DFT-HSE06 run on TaNbVN₃ (space group P3m1), +1.5% biaxial strain in the (0001) plane finished: D(E) averaged from about 0.2 eV below to about 0.2 eV above E_F = 0.031 states/eV per atom
DFT-r2SCAN run on InRuNi₂C (space group P4/mmm) finished: enthalpy of formation = -0.05 eV atom⁻¹
SevenNet-0 (machine-learned potential) run on Co₄Au₅ (space group I4/mmm) finished: elastic constant C44 = 44.03 GPa, isotropic Poisson ratio (VRH) = 0.396, polycrystalline P-wave velocity = 3.149 km/s, polycrystalline transverse sound velocity = 1.307 km/s, θ_D from elastic constants = 177.1 K
DFT-r2SCAN run on CoPdN₃ (space group R3c), on the lattice of CoPdO3 finished: D(E) averaged from about 0.2 eV below to about 0.2 eV above E_F = 0.501 states/eV per atom
DFT-PBEsol run on WOs₃P₆Sb₂ (space group Cm), on the lattice of WMo3P6Sb2 finished: D(E) averaged from about 0.4 eV below to about 0.4 eV above E_F = 0.485 states/eV per atom
RS-DDH run on LaSiTe₃ (space group P-31m) finished: theoretical E_g^dir = 1.692 eV
DFT-HSE06 run on CdSn₂O₂Br₂ (space group C2/m) finished: theoretical energy gap = 2.75 eV
LDA+SOC run on ordered AlSe₀.₅S₀.₅, sheet, on the lattice of Ga2SeS finished: CBM depth below vacuum = 4.23 eV